formula; symmetry; system; functional; remark; result
aqueous cleavage of the Ge-Ge bond of Ge(GeH3)(OH)2-GeH3 (a cluster model of germanium) by HF with HCl; -; explicit solvation by 3 extra waters, 1 molar etchant in preassociated form, associative channel; ωB97M-V/C-PCM//B3LYP-D4; "this method missed its lab check; the change with temperature is unreliable; ωB97M-V's barriers for Ge and SiGe are far above those from measured etch rates"; log10(k_Eyring/s⁻¹) per bond at 80 °C with 1 mol/L pre-associated etchant -10.5
clean ruthenium (0001) surface; -; "tris(dimethylamino)silane adsorbed on a full inhibitor layer of aniline (bound by aniline → C6H6N* + ½ H2; 1.9 per nm²), 1.57 nm² supercell, gas pressure 10 Pa"; transition-state theory on optB88-vdW//r2SCAN+rVV10; "not checked against measurements; with estimated vibrations"; log10 of the equilibrium fractional coverage of the molecular (non-dissociated) precursor state at 250 °C, ignoring its reactions -5.0
the gas-phase protolysis SiH3N(CH3)2 + HI → SiH2IN(CH3)2 + H2; -; -; r2SCAN-D4//ωB97X-D3(BJ); -; Δ_rH(298 K) -93.1 kJ/mol
PbPt₂O₄; P-1; crystal structure from r²SCAN, cell edges a, b, c in order of increasing length; PBEsol + Boltzmann transport with a constant relaxation time; "the same calculation in r2SCAN missed its lab check on Hall coefficients for a constant mean free path; so anisotropic that a polycrystal's value can lie far from the mean"; orientationally averaged weak-field ordinary Hall coefficient at 295 K 0.181 ×10⁻¹⁰ m³/C
a-InGaO (In:Ga = 2:1); -; "H atom (of a hydroxyl; nearest O at 1.006 and 1.70 Å; its O has Ga at 1.97 Å (which has 4 O), In at 2.32 Å (4 O), In at 2.41 Å (6 O)) at interstitial H (charge -1; as a hydroxyl; nearest metals Ga at 2.4 Å, In at 2.4 Å, Ga at 2.4 Å, In at 2.7 Å and Ga at 2.7 Å)"; DFT (r2SCAN); "such values missed their lab check, which had only other elements; a learned potential made the glass; the structure isn't a minimum in HSE06; metals trap two of the electrons, and in HSE06 such forms are almost never as stable as charge +1"; "C_Q(²H) 0.180 MHz; electric field gradient asymmetry parameter 0.07"
one Cd atom on freestanding single-layer h-BN with an isolated N monovacancy; -; adsorption from the upper side, 71 sheet atoms per supercell; r2SCAN+rVV10; -; "HOMO level, with the atom-side vacuum level as zero -3.87 eV; LUMO level, with the atom-side vacuum level as zero -2.66 eV"
Ta(NMe2)5 adsorbed on TiN(111), with a full layer of O in the places of the next N; -; coverage 0.68 per nm², intact; rev-vdW-DF2; "not checked against measurements; partly dissociated, with a bond stretched by over 18%; an idealized termination; a bond of the surface opens"; electronic adsorption energy ΔE_ads, exothermic negative -1.63 eV
reaction MoH2Cp2* → MoH2(cyclo[CCHCHCHCH])(Cp)* + H* on Mo/N-terminated β-Mo2N(001); -; -; RPBE//rev-vdW-DF2; it probably has a faster way to split; "activation barrier relative to the adsorbed reactant 0.65 eV; transition-state energy relative to the gas-phase reactant -0.67 eV"
a-HfO₂/a-SiO₂ stack; -; "Hf atom (bonded to 6 O at 1.92 to 2.28 Å; 2.9 Å from the defect's centre; 0.4 Å into the amorphous HfO2 from the interface) at interstitial H (charge +1; 2.1 Å into the amorphous SiO2 from the interface) in a stack"; PBEsol ΔSCF on HSE06 geometries; "atoms' shifts narrowly missed their lab check; one small model of the interface; the frozen core made Hf's shifts 21% too large in test molecules"; "Hf 4f chemical shift from the average binding energy in the bulk-like region of the amorphous HfO₂ in the absence of the defect 0.47 eV; initial-state term of the Hf 4f XPS chemical shift, measured from the mean peak position within the amorphous HfO₂ layer of the model without the defect 0.27 eV; Hf 4f CLS, screening part (ref. mean line inside defect-free a-HfO₂) 0.20 eV"
the gas-phase dissociative electron attachment e⁻ + RuCl3 → RuCl2⁻ + Cl; -; -; PBE0-D3(BJ)//ωB97X-D3(BJ); not checked against measurements; thermodynamic energy threshold E_thr at 0 K -0.03 eV
the reaction SiI2OCH(CH2N(CH3)2)(CH3)* → dmap* + SiI2* on Ni/Si-terminated NiSi(111); -; dmap: 1-dimethylamino-2-propoxide; optB88-vdW//rev-vdW-DF2; "not checked against measurements; the surface itself rearranges; a bond is so stretched that an adsorbate may be little more than its pieces"; surface reaction energy ΔE, each adsorbate in its own cell -0.39 eV
GaN(0001) surface with 75% of the surface Ga sites terminated by OH and 25% by H₂O; -; "band of the scissor of OH2 bonded to Ga (the higher in wavenumber of 2 such; one mode per cell), 1.0 nm² supercell"; rev-vdW-DF2; the slab has an unscreened polarization field; band position (harmonic approximation) 1532 cm^-1
an extra H atom in amorphous WSi2; -; in one cell, at the most stable site, with nearby atoms W 1.78, Si 1.79, Si 2.55 Å away, without zero-point energy; PBEsol on rescaled r2SCAN geometries; "not checked against measurements; a learned potential made the glass"; solution energy per atom at the energetically most favourable site, relative to H₂(g) -0.19 eV
(1,3-cyclohexadiene)(methylcyclopentadienyl)iridium adsorbed on hydroxylated α-Al2O3(0001), with 15.3 bridging OH per nm²; -; intact molecule, surface coverage 0.73 nm^-2; r2SCAN+rVV10; -; "E_def,surf 0.02 eV; adsorbate deformation energy 0.01 eV; E_int between the deformed adsorbate and surface -0.91 eV; change in nonlocal dispersion energy on adsorption -0.51 eV"
polar orthorhombic (Pca21) HfO2 with Be on 3.12% of the cation sites and compensating vacancies on 1.56% of the O sites; -; (111) film at +2% biaxial strain, one quasi-random Hf31BeO63 cell; DFT (r2SCAN); not checked against measurements; "a-axis lattice constant 5.296 Å; lattice constant b 5.089 Å; c-axis length 5.074 Å"
AlN (aluminum nitride); P6₃mc; ordered substitutional alloy with B occupying 1/4 of the Al sites, WZ structure, P3m1 Al₃BN₄ cell, charge state q = 0, B substituted on whole (0001) planes, tension ∥ [0001], other σ_ij = 0; DFT (r2SCAN); -; "lateral strain in the [2-1-10] direction at 15% elongation -1.4 %; lateral strain in the [2-1-10] direction at 17.5% elongation -1.3 %; lateral strain in the [2-1-10] direction at 20% elongation -1.2 %"
isolated system of one neutral strontium atom and one neutral antimony atom; -; lowest electronic state found, head-on collision, vs. center-of-mass energy; scalar-relativistic PBE0; not checked against measurements; "closest-approach distance at 1000 eV 0.696 Å; closest-approach distance at 3000 eV 0.4888 Å"
Te-doped 3C-SiC (F-43m) with 3.7% of the Si sites substituted (1.8×10²¹ cm⁻³); -; periodic doping, neutral charge state, lattice vectors held at pristine r2SCAN values, -43m symmetry at the dopant, SOC off; DFT (r2SCAN); "not checked against measurements; another form is close in energy, and other methods may prefer it"; "carrier group velocity at the Fermi surface divided by that of the pristine host band, corrected for the array's zone folding 0.92; band-unfolding weight on the Fermi surface 90 %; site-projected band weight on Te (Fermi surface) 20 %; band weight on replaced host atom (undoped, at FS) 2.5 %"
gas-phase reaction Te(NHMe)2 → TeH(NHMe) + HN=CH2; -; -; ωB97M(2)//PBE0-D3(BJ); not checked against measurements; ΔH‡ (298 K), one step 205.9 kJ/mol
ZnInGaO₄ (indium gallium zinc oxide); R3m; vacant O lattice site, ordered structure, O site coordinated by 1 Zn and 3 In, +2 charge state, electron-phonon scattering neglected, defect concentration 1×10²⁰ cm⁻³; HSE06 (partly with r2SCAN force constants) + T-matrix and Boltzmann transport; "the same calculation in r2SCAN missed its lab check on dopants that give free carriers; the defect's scattering is probably a little low; the real, disordered material conducts heat much less well; a lower structure may have been missed; this charge state may not be the stable one"; "average inverse phonon lifetime due to defects at 0.5 THz 0.030 ns⁻¹; average inverse phonon lifetime due to defects at 1 THz 0.51 ns⁻¹; average inverse phonon lifetime due to defects at 1.5 THz 3.1 ns⁻¹; average inverse phonon lifetime due to defects at 2 THz 11 ns⁻¹; average inverse phonon lifetime due to defects at 3 THz 53 ns⁻¹; average inverse phonon lifetime due to defects at 4 THz 67 ns⁻¹"
180° domain boundary on (10-10) in wurtzite MgTe; -; zigzag IDB*, +3% biaxial strain in the c-plane; r2SCAN+rVV10; this method missed its lab check; lattice expansion perpendicular to the wall plane 7 pm
W; Pm-3n; interstitial Co; PBEsol on r2SCAN geometries; not checked against measurements; Co defect formation energy (reference: elemental bulk Co) 4.55 eV
β-Si₃N₄(0001) surface with 6.0 OH/nm² and 6.0 NH/nm²; -; ordered monolayer of the silanetriol C8H20O3Si (O-H* + R-Si(OH)3 → O-Si(OH)2R* + H2O, R = octyl), 2 molecules/nm², 1 per cell; optB88-vdW on rev-vdW-DF2 geometries; "not checked against measurements; the silanes aren't cross-linked"; ΔE_rxn per molecule (vs uncoated surface + gas, negative if favourable) -1.55 eV
diamond-cubic germanium; Fd-3m; nearest-neighbor P_Ge–P_Ge pair, most stable configuration of each charge state; DFT (r2SCAN); -; "V_rel (q = 0) -0.1 Å³; strain derivative of the formation energy in charge state 0 under tensile biaxial strain in the (001) plane 1 meV/%; rate of change of the formation energy with uniaxial-stress tensile strain along [110], q = 0, lowest value over orientations -64 meV/%; highest slope of formation energy vs. tensile strain among defect orientations, uniaxial stress along [110], charge 0 64 meV/%"
Si(100)-(2×1), with one H on each dimer atom; -; band of the symmetric C-H stretch of CH3 bonded to N (3 modes per cell) at the reacting site after the step Si-H* + Hf(NEtMe)4 → Si-Hf(NEtMe)3* + HNEtMe, 1.2 nm² cell; r2SCAN+rVV10; the product may have lower forms; "intensity-weighted ⟨ν̃_harm⟩ 2942 cm^-1; anharmonic frequency (Morse estimate) 2810 cm^-1; harmonic freq. (deuterated, H → D) 2112 cm^-1"
gaseous Rh(iPr-amd)(chd); -; chd: 1,3-cyclohexadiene, iPr-amd: N,N'-diisopropylacetamidinato; PBE0-D3(BJ); -; "central-atom-to-ligand Rh-N distance 2.083 Å; shortest Rh–C bond distance between the central atom and a ligand 2.075 Å; longest rhodium-carbon distance from centre to ligand 2.134 Å; IAO charge on the central Rh 0.54 e; Bader charge of the central Rh atom 0.58 e"
gaseous AlI3; -; name: aluminium triiodide; binary-encounter-Bethe (BEB) theory on Hartree-Fock orbitals with an ωB97M-V threshold; not checked against measurements; "total electron ionization cross section at 10 eV 0.0678 Å²; total electron ionization cross section at 12 eV 1.50 Å²; total electron ionization cross section at 15 eV 5.14 Å²; total electron ionization cross section at 20 eV 10.1 Å²; total electron ionization cross section at 30 eV 15.2 Å²; total electron ionization cross section at 50 eV 17.9 Å²"
the gas-phase oxidative addition Ir(acac)(CO) + SiH2Cl2 → Ir(SiH2Cl)(acac)Cl(CO); -; acac: acetylacetonate; ωB97X-D3(BJ); -; Hirshfeld charge on Ir in the product 0.21 e
parallel bilayer InSe with AbbA BccB stacking; -; out-of-plane pressure of 8 GPa, stacking labeled bottom to top, anions in uppercase; optB86b-vdW; not checked against measurements; "potential step ΔV (upper minus lower vacuum) -10.3 mV; frequency of the shearing vibration between rigid layers 31.1 cm^-1; interlayer breathing mode frequency in the rigid-layer approximation 52.2 cm^-1; avg. ESP at upper-layer atoms minus avg. ESP at lower-layer atoms -5.2 mV"
amorphous indium gallium zinc oxide with an atomic ratio of In:Ga:Zn = 4:2:3; -; "H atom (neighbours In at 1.99 Å (which has 5 O), In at 2.08 Å (4 O); nearest O at 2.54 and 2.71 Å) at an O vacancy holding one H (charge +1; as H on metal; the missing O was bonded to 3 In; nearest metals In at 2.1 Å, In at 2.2 Å, In at 2.4 Å, In at 3.1 Å and In at 3.2 Å)"; LAK on r2SCAN geometries; "such values missed their lab check, which had only other elements; a learned potential made the glass"; "C_Q(²H) 0.024 MHz; electric field gradient asymmetry parameter 0.89"
a-InGaO (In:Ga = 1:5); -; "12 O atoms (those within 4 Å of the defect) at interstitial H (charge -1; as H on metal; nearest metals Ga at 1.5 Å, Ga at 2.5 Å, In at 2.5 Å, Ga at 3.0 Å and Ga at 3.2 Å)"; DFT (r2SCAN); "not checked against measurements; a learned potential made the glass; usually not the lowest form at this charge; includes a lasting rearrangement of the glass; without the cell's charged background, about 0.2 eV higher per unit of positive charge"; average O 1s XPS binding-energy shift (initial-state approximation, referenced to the same atoms without the defect) 0.00 eV
rutile TiO2 with 4 Al for Ti and 2 O vacancies in 8 formula units; -; lowest arrangement found, stress-free; DFT (PBEsol); "not checked against measurements; the rutile cell is probably only metastable"; energy relative to 0.5 rutile TiO2 + 0.25 corundum Al2O3 377.1 meV per formula unit